First-principles data

| Compound | Symmetry | Case | Theory | Calculated bandgap energy [eV] |
|---|---|---|---|---|
| Ga2AlP2As | Fmmm, no. 69 | - | r²SCAN | 0.00 |
| LaPtPdIn (11-20) | R3m, no. 160 | 9.2 Å thick film | GGA-PBEsol | 0.00 |